Simulation summary

Crystal; Symmetry; System; Functional; Result
C4Br2F6Te; C2/c; at 6 GPa; PET-MAD-S 1.6+D3(BJ) (machine-learned potential); volume 14.1 Å3/atom
InAlPSb; Pmc21, #26; -; HSE06; theoretical direct band gap 1.061 eV